Calculated properties

| Formula | Symmetry | Case | Functional | Remark | Result |
|---|---|---|---|---|---|
| Zr2Nb3MoN6 | Amm2 | - | DFT-r2SCAN | - | mean atomic volume 11.0 Å³ per atom |
| K4HClBr2 | No. 10 | selenium replacing chlorine, 1 in 4 | r²SCAN+D4 | - | total magnetic moment per cell 1 μ_B |
| Cd4Se3Te | No. 156 | bismuth replacing selenium (site 1 of 6), 1 in 18 | DFT-r2SCAN | doubtful: the moment doesn't fit the electron count, so bands are partly filled on this k-mesh | total magnetic moment per cell 0.866 μ_B; largest local spin magnetic moment μ_spin 0.257 μ_B |
| KTlO | C2/m | - | DFT-HSE06 | - | computed smallest valence-to-conduction band gap at the same k-point 2.577 eV |
| BaZnTiSe4 (barium zinc titanium selenide) | No. 125 | (100) face, 16.3 Å film | HISS | - | computed bandgap 3.01 eV |
| CaAl2Si2 (calcium aluminum silicide) | No. 194 | germanium replacing silicon, 1 in 12 | DFT-r2SCAN | - | substitution energy -0.30 eV |
| Mo6BiSe8 (molybdenum bismuth selenide) | No. 148 | neutral molybdenum vacancy defect, 30-atom cell, from the pure elements | r²SCAN+SOC | doubtful: it includes the strain energy of another functional's geometry | formation energy 2.09 eV |
| CuZnGaSe3 (copper zinc gallium selenide) | No. 8 | (010) face, 4.0 Å film | r²SCAN+rVV10 | - | E_vac − E_CBM 3.44 eV |
| intermetallic TiPd2 | No. 139 | antimony replacing palladium, 1 in 18 | DFT-r2SCAN | - | substitution energy -0.30 eV |
| intermetallic Y3Ir(010) slab | No. 62 | 4.6 Å film | optPBE-vdW | - | work function Φ 2.95 eV |
| Ag3AsS4 | Pmn21 | Ga substituting for Ag (site 1 of 2), 1 in 12 | r²SCAN+D3(BJ)-ATM | - | computed largest gap near EF 0.870 eV; computed ε(lowest unoccupied) − ε(highest occupied) 0.870 eV |
| CuGa2PSeS | No. 20 | - | r²SCAN+D3(BJ)-ATM | - | formation enthalpy -0.60 eV atom⁻¹ |
| La2Ni2SbP | No. 187 | - | DFT-HSE06 | - | DOS near EF (about ±0.4 eV) 0.345 states/eV per atom |
| Ca2MgTeS2 | Immm | - | DFT-PBEsol | - | formation enthalpy -1.69 eV atom⁻¹ |
| ScRh3B4 | P63/m | neutral Sc vacancy, 32-atom cell | DFT (LDA) | - | DOS near EF (about ±0.4 eV) 0.284 states/eV per atom |
| Hf3Ti2S2Se8 | No. 12 | 2D sheet, 1 layer | r²SCAN+D3(BJ) | - | formation enthalpy -1.42 eV atom⁻¹ |